r²SCAN predicts that a substitutional Ti impurity at the vanadium site (site 3 of 3) in tetragonal Ta4V3Rh in #123 (sublattice concentration 1/12) has a density of states within about 0.4 eV of the Fermi energy of 1.098 states/eV per atom.